ordered Hf$_{0.5}$Zr$_{0.5}$O$_2$ (Pc), F$_\text{O}$–Mg$_\text{Hf}$, polar orthorhombic phase, Hf and Zr in alternate (001) planes, charge 0, spin 1/2, on the O site with 1 Hf and 2 Zr at a mean 2.11 Å, about C1 symmetry, nucleus: Mg with 6 O at 2.09 to 2.34 Å and 1 F at 2.28 Å, part of the defect, 2.1 Å from the atom with the most spin; DD-PBE0 on HSE06 geometries (remark: this charge is never the stable one); magnesium-25 quadrupole coupling constant eQV_zz/h: 8.68 MHz; net spin within the atom's Voronoi cell: -0.005 electrons
clean Si(001)-2×1, band of the wag of GeH2 bonded to C and Si (mixed with the rock of CH3 bonded to Ge; one mode per cell) at the reacting site after the step GeH3CH3(g) → GeH2CH3* + H* (at the two atoms of one dimer (bare Si and bare Si)), 2.4 nm² cell; r²SCAN+rVV10 (remark: not checked against measurements; the product may have lower forms); infrared intensity I$_⊥$ (per cell, field perpendicular to the surface plane): 20 km/mol
O vacancy in Ti$_3$AlC(001)/m-HfO$_2$(001)/Ti$_3$AlC(001), site in the monoclinic-phase HfO$_2$ film with 4 Hf bonds, 4.3 Å from the electrode's outermost plane at interface 2, 7.5×10¹³ cm⁻²; DFT-HSE06 (remark: one site in one model; includes a false magnetism of the electrode; only its sign was checked against measurements); electron Schottky barrier shift (positive if the effective work function rises): 0.02 eV
TaN (P$\bar{6}$m2), bromine trapped by the nitrogen vacancy; PBEsol on rescaled r²SCAN geometries (remark: not checked against measurements; the small cell strains the interstitial, raising its energy); base-10 logarithm of the number of vacancies per host atom needed to bind half of the bromine atoms at 100 °C: -114.3; base-10 logarithm of the number of vacancies per host atom needed to bind half of the bromine atoms at 400 °C: -63.2; base-10 logarithm of the number of vacancies per host atom needed to bind half of the bromine atoms at 800 °C: -39.4
beta-Ga$_2$O$_3$ (C2/m), Pd$_\text{Ga}$ center, charge +1, on the Ga site with 6 O at 1.94 to 2.07 Å, atom: Ga with 6 O at 1.91 to 2.12 Å, 3.1 Å from the defect; HSE06 ΔSCF on r²SCAN geometries (remark: such values missed their lab check, which had only other elements); Ga 2p binding energy shift with respect to the corresponding site in the pristine bulk: 0.42 eV; Ga 2p core-level binding energy shift relative to the average over Ga sites in the perfect crystal: 0.38 eV
ZnTe, Ar$_\text{i}$ center; r²SCAN+rVV10; Bader charge on Ar for defect charge state q = 0: -0.14 e
cubic BN, C$_\text{B}$–H$_\text{i}$, charge +1, spin 1/2, about C3v symmetry, nucleus: B with 4 N at 1.53 to 1.57 Å, 3.0 Å from the atom with the most spin, mean of 3 alike; DFT-HSE06 (remark: in a test radical the isotropic part was over 25% off the all-electron value); ¹¹B Fermi contact term A$_{iso}$: -6.34 MHz; ¹¹B anisotropic hyperfine constant b (A∥ = a + 2b): 1.14 MHz
bond scission in SiH$_2$N(CH$_3$)$_2$* yielding SiHN(CH$_3$)$_2$* + H* on Si-terminated HfSi(210) (axes chosen so that b < c < a); harmonic transition-state theory on optB88-vdW//rev-vdW-DF2 (remark: the same calculation in rev-vdW-DF2 missed its lab check on barriers); decadic logarithm of the forward rate coefficient in s⁻¹ at 200 °C: 10.5; decadic logarithm of the forward rate coefficient in s⁻¹ at 300 °C: 11.0; decadic logarithm of the forward rate coefficient in s⁻¹ at 400 °C: 11.4; base-10 logarithm of the per-site reverse rate constant in s⁻¹ at 300 °C and unit coverages: 10.9
adsorbate-free Ru (0001) facet, C atom (in C7H9; bonded to 3 C, and to Ru of the surface) of the adsorbed product of the step Ru(EtCp)2 → Ru(EtCp)* + EtCp*, adsorbed at an areal density of 0.99/nm²; RPBE ΔSCF on r²SCAN+rVV10 geometries (remark: its lab check passed, but had no case like this; the product may have lower forms); binding energy of the C 1s photoemission line (zero at the Fermi level, calibrated using one measured line): 284.64 eV
non-crystalline MgSiO$_3$, one He atom, at one cell's bottleneck, in a ring of 2 Mg, 3 Si and 5 O atoms, centred 1.75 Å from the nearest atom of the undisturbed glass, closest contact He to O 2.10 Å, at the transition state; r²SCAN+rVV10 (remark: a learned potential made the glass); highest harmonic vibrational wavenumber of the guest in the rigid glass: 710 cm⁻¹; 2nd highest harmonic frequency from the guest-only partial Hessian: 510 cm⁻¹
HfO$_2$/SiO$_2$ on strained Si$_{0.75}$Ge$_{0.25}$(001) with the in-plane lattice constant of Si, Ge atom (bonded to 3 Si at 2.40 to 2.48 Å; 2.0 Å from the defect's centre; 7.4 Å into the Si0.75Ge0.25 from the Si0.75Ge0.25/SiO2 interface at the channel's lower face) at a Si vacancy (charge -1; spin moment 1 μB; 7.3 Å into the Si0.75Ge0.25 from the Si0.75Ge0.25/SiO2 interface at the channel's upper face) in a stack; r²SCAN ΔSCF on HSE06 geometries (remark: atoms' shifts narrowly missed their lab check; one small model of the interface; the alloy is an ordered stand-in; the mean of any spin-split line); Ge 2p core-level shift (CLS) referenced to the same atom in the defect-free cell: -0.96 eV
NiSi2 (Fm-3m), Re migration by the interstitial mechanism; DFT-r2SCAN; rhenium Bader net charge in the minimum-energy state: -0.61 e; m_Re, lowest-energy state: 0 μB; defect-induced volume change upon relaxation, lowest-energy state: 13.2 Å³; minimum Re-Si distance in the ground state: 2.48 Å; minimum Re-Ni distance in the ground state: 2.73 Å
dysprosium-doped GaN, hexagonal BN-like polymorph with planarity enforced, 4.17% cation-site doping, cell and ions relaxed to zero stress, single Ga$_{46}$Dy$_2$N$_{48}$ SQS cell; HSE06 on r²SCAN+rVV10 geometries (remark: this method missed its lab check; 4f levels left out); theoretical E$_{gap}$ (counting any defect levels): 2.63 eV
ZrSSe(Se-Zr-S)/PtSe$_2$ in AbC AbC stacking, ZrSSe on top and its atoms listed from the bottom, stacking written from the bottom layer up, anion sites capitalized, lattice mismatch fully accommodated by strain; rev-vdW-DF2 (remark: not checked against measurements); valence band edge E$_v$ relative to the vacuum above the top surface: -5.670 eV; conduction band minimum relative to the top vacuum level: -5.369 eV
fluorinated monoclinic HfO2(-111), with 18.3 F per nm², C atom (bonded to 2 H, C and S) of intact adsorbed BuSH, coverage 0.76 per nm²; HSE06 ΔSCF on r²SCAN+rVV10 geometries (remark: its lab check passed, but had no case like this; the surface is metastable, as it has a lower form; a bond of the surface opens); BE(C 1s) relative to E$_{vac}$ of the surface prior to adsorption (single-line experimental calibration): 291.32 eV
clean Ge(100)-p(2×2) with buckled dimers, surface Ge atom (bonded to 3 Ge, and to Zr of the adsorbate; 0.4 Å below the adsorbate-free surface's top heavy atom) beside the adsorbed product of the step ZrCp(NMe2)3 → Zr(C5H5)(NMe2)2* + NMe2*, adsorbed at an areal density of 0.78/nm²; HSE06 ΔSCF on r²SCAN+rVV10 geometries (remark: its lab check passed, but had no case like this; a 3p hole stands in for the 3d one; the product may have lower forms); BE(Ge 3d5/2) relative to E$_{vac}$ of the surface prior to adsorption (single-line experimental calibration): 33.58 eV; Ge 3d5/2 binding energy shift relative to the substrate peak: -0.24 eV
(10$\bar{1}$0) LaCl$_3$, reaction LaI2* + Cl* → La vacancy + LaClI2(g) at a top La atom (originally bonded to 8 Cl), 1.96 nm² surface cell; HSE06-D3(BJ)//r²SCAN+rVV10 (remark: not checked against measurements); desorption energy of the volatile etch product: 5.44 eV
B incorporated interstitially just under the mixed Co–Si termination of CoSi$_2$(110), 1.2 B atoms/nm², lowest-energy site within 2.15 Å below the surface; rev-vdW-DF2 (remark: a host atom moved far off its site); largest atomic displacement in the host lattice: 1.31 Å; energy cost of distorting the host lattice: 1.24 eV
interstitial oxygen close to the interface of o-Hf$_{0.5}$Zr$_{0.5}$O$_2$(100) with amorphous SiO$_2$, z = 1.0 Å into a-SiO$_2$ (z = 0 at interface 2), nearest bonded atoms 1 O at q = +2, 1 Hf and 1 Si at q = -2; DFT-HSE06 (remark: one site in one model; a metastable level; includes a wider rearrangement of the stack; the defect moves or rebonds away from this site; its depth differs with its charge; this method missed its lab check); optical (-1 → -2) transition level above the o-Hf$_{0.5}$Zr$_{0.5}$O$_2$ VBM: 3.20 eV; lattice relaxation energy following the vertical -1 → -2 transition: 1.67 eV; optical (-2 → -1) transition level above the o-Hf$_{0.5}$Zr$_{0.5}$O$_2$ VBM: 0.15 eV; lattice relaxation energy following the vertical -2 → -1 transition: 1.37 eV; configuration-coordinate difference ΔQ between the -1 and -2 charge states: 3.2 amu^½ Å
TiB$_2$ (P6/mmm), gallium diffusion by exchange with a vacancy, substitutional on the Ti site, paired with a Ti vacancy, chemical potentials limited by the elemental phases or spontaneous vacancy formation, competing compounds neglected; optB86b-vdW on r²SCAN geometries (remark: the same calculation in r2SCAN missed its lab check; may not be converged with the cell's size; an upper bound; diffusion in real samples may be far faster); diffusion activation energy at the equilibrium vacancy concentration under Ti-rich conditions: 10.19 eV; diffusion activation energy at the equilibrium vacancy concentration under B-rich conditions: 6.90 eV
Pca2₁ Hf$_{0.5}$Zr$_{0.5}$O$_2$ with 12.5% Ho on cation sites, compensated by vacancies on 3.12% of O sites, cell and ions relaxed to zero stress, single Hf$_{14}$Zr$_{14}$Ho$_4$O$_{62}$ SQS cell; DFT-r2SCAN (remark: not checked against measurements); cell length a: 5.274 Å; b-axis lattice constant: 5.090 Å; unit-cell dimension along the c axis: 5.139 Å
SiH$_2$I$_2$ on the Ni/Si-terminated (111) surface of NiSi at an initial CH$_2$CHCH$_2$ coverage of 1.7 nm⁻², surface cell area 1.16 nm²; RPBE//rev-vdW-DF2 (remark: the same calculation in rev-vdW-DF2 missed its lab check on clean surfaces; an adsorbed state may be short-lived; it may split as it lands; it binds differently on the clean surface); change in adsorption energy relative to the clean surface (positive = weaker binding): 0.10 eV
H-covered Si(001)-2×1, strained by −3.0% in its plane, neutral S atom on Si's site, 2.22 nm² cell; rev-vdW-DF2//r²SCAN+rVV10 (remark: r2SCAN+rVV10 missed its lab check; a carrier lies partly on the slab's underside; a state is metallic, and so sensitive to the k-mesh); segregation energy from the ninth atomic layer to the top atomic layer, with that site's H gone to the gas as ½ H2 (negative if favourable): -1.13 eV
wurtzite ZnO (P63mc), Ag on Zn's site next to S on O's site, charge 0, spin 1/2, about C3v symmetry, nucleus: O with 3 Zn at 1.93 to 1.95 Å and 1 Ag at 2.19 Å, 2.19 Å from the atom with the most spin, mean of 3 alike; PBEsol on HSE06 geometries; isotropic ¹⁷O hyperfine constant A$_{iso}$: -10.7 MHz; ¹⁷O anisotropic HFCC A$_{aniso}$ (A∥ = A$_{iso}$ + 2A_aniso): -12.5 MHz; electric quadrupole interaction constant eQV_zz/h of O-17: 0.77 MHz; net spin within the atom's Voronoi cell: 0.077 electrons
rutile-phase TiO$_2$ containing 2 La and 1 W in place of Ti atoms per 16 formula units, most stable ordering identified (P1), optimized at zero stress, undistorted rutile axes labeled so that a ≤ b; DFT-PBEsol (remark: not checked against measurements; the rutile cell is partly reconstructed; the rutile cell can't hold a distortion that may lower it; the cell is polar, so this may be a frozen ferroelectric's response; undoped rutile TiO2 comes out much too soft; includes local shifts around the defects); polarization estimated from nominal ionic charges: 37.5 μC/cm²
HfO$_2$ on (001) silicon, O atom (bonded to 1 H at 0.96 Å and 2 Hf at 2.11 to 2.19 Å; bonded to the added H; 2.3 Å into the amorphous HfO2 from the interface) at an O vacancy with added 2 H (charge +2; 1.4 Å into the amorphous HfO2 from the interface) in a stack; PBEsol ΔSCF on HSE06 geometries (remark: atoms' shifts narrowly missed their lab check; one small model of the interface; the passivant doesn't stay bonded at the defect); O 1s core-level shift (CLS) referenced to the same atom in the defect-free cell: 2.38 eV; ΔE$_B$^initial(O 1s) vs. the same atom without the defect: 1.71 eV; O 1s ΔBE, final-state part (with defect minus without, same atom): 0.67 eV
SiBr$_3$I_ads → SiBr$_3$_ads + I_ads on silicon-terminated Mo$_5$Si$_3$(110); rev-vdW-DF2 (remark: not checked against measurements); reaction energy for separately adsorbed reactants and products: -1.96 eV
amorphous SiO$_2$ with a surface OH density of 4.1 nm⁻², band of the antisymmetric C-H stretch of CH3 bonded to Si (4 modes per cell) at the reacting site after the step O-H* + SiMe3(OMe) → O-SiMe2(OMe)* + CH4, cell area 1.5 nm²; r²SCAN+rVV10 (remark: one small patch, and a learned potential made the glass; the product may have lower forms); d$_{avg}$ of the bonds involved in the stretching mode: 1.094 Å; k$_∥$ (Cartesian, interatomic, along the bond): 30.2 eV/Å²
amorphous oxide with a metal composition of In:Ga:Zn = 4:2:3, O atom (bonded to 3 In and 1 Zn; 3.27 Å from the defect) at an O vacancy with one H 3.4 Å away (charge -1; as H on metal; the missing O was bonded to 1 In, 1 Ga and 2 Zn; the metals nearest to the vacant site are In at 1.4 Å, In at 2.1 Å, In at 2.1 Å, Zn at 3.0 Å and Ga at 3.4 Å); HSE06 on r²SCAN geometries (remark: such values missed their lab check; a learned potential made the glass; metals trap two of the electrons, and in HSE06 such forms are almost never as stable as charge +1); ¹⁷O NMR quadrupolar coupling parameter C_Q: -2.61 MHz
bare tetragonal SrTiO3(001), TiO2-ended, ordered monolayer of the phosphonic acid C12H27O3P (R-PO(OH)2 → RPO3H* + H*, R = dodecyl, H* on a surface anion); optB88-vdW on rev-vdW-DF2 geometries (remark: not checked against measurements; a small difference, which magnifies errors); grafting energy per additional molecule between grafting densities of 2.20 and 3.30 nm⁻² (negative = favourable): -5.2 eV
surface reaction SiH$_2$I$_2$(a) → SiH$_2$I(a) + I(a) on the Si termination of tetragonal MoSi$_2$(112) in the presence of 5.6 preadsorbed I atoms per nm², surface cell area 1.24 nm²; r²SCAN+rVV10//rev-vdW-DF2 (remark: the same calculation in rev-vdW-DF2 missed its lab check on clean surfaces' barriers; the barrier may be far too high, as the path may not begin at the reactant's lowest pose; the surface itself rearranges; the layer rearranges into a higher form than its reference, and a lower one may exist; the search may have missed a lower arrangement of the layer); E$_a$,app (from the gas-phase reactant): 0.85 eV
SiC (F$\bar{4}$3m), S_Si at the (111) intrinsic stacking fault, charge state 0, relative to its bulk site; HSE06 on r²SCAN geometries (VASP) (remark: not checked against measurements; a lower structure may be missing); site energy ΔE in a hexagonal (h) stacking environment, 0.3 Å from the centre of the planar defect towards the cation-terminated face: 0.001 eV; relative energy of the site in a hexagonally stacked layer 2.2 Å from the fault centre towards the anion-terminated face: 0.093 eV; segregation energy E$_{seg}$ (negative if favorable) in locally cubic stacking, 4.7 Å from the fault center on the anion-face side: 0.016 eV